According to r²SCAN ΔSCF on r²SCAN+rVV10 geometries, an N atom (in C8H19MoN2O; bonded to C and Mo) of the adsorbed product of the step O-Mo(NtBu)2(NMe2)* + H2O → O-Mo(NtBu)2(OH)* + HNMe2 (earlier: Mo(NtBu)2(NMe2)2 binds at O-H and loses NMe2 as HNMe2) on α-cristobalite SiO2(101) with 4.9 single silanols per nm² (coverage 0.61 per nm²) (remark: not checked against measurements; the product may have lower forms) has a core-level N 1s binding-energy shift (relative to N bonded to C and Mo in gaseous Mo(NtBu)2(NMe2)2) of 1.41 eV, an initial-state part of the N 1s shift (relative to N bonded to C and Mo in gaseous Mo(NtBu)2(NMe2)2) of 1.72 eV and a final-state (screening) part of the N 1s shift (relative to N bonded to C and Mo in gaseous Mo(NtBu)2(NMe2)2) of -0.31 eV.

At the HSE06 ΔSCF on r²SCAN geometries level, the B_{Si}–O_{i} center in beta-Si3N4 (charge -1, atom: N with 1 O at 1.52 Å, 1 B at 1.65 Å and 2 Si at 1.79 to 1.87 Å, 1.5 Å from the defect) (remark: such values missed their lab check) shows a N 1s BE shift referenced to the same crystallographic site in the pristine host of 1.49 eV and a N 1s core-level binding energy shift relative to the average over N sites in the perfect crystal of 1.59 eV.

According to HSE06 ΔSCF on r²SCAN geometries, the Sn_{Hf}–N_{i} center in baddeleyite-type HfO2 (charge -1, on the O site with 3 Hf at 2.04 to 2.14 Å, atom: N with 1 O at 1.45 Å, 1 Sn at 2.06 Å and 2 Hf at 2.12 to 2.22 Å, part of the defect) (remark: such values missed their lab check) has a N 1s core-level binding energy shift relative to substitutional N on the O site in charge state -1 of 2.34 eV.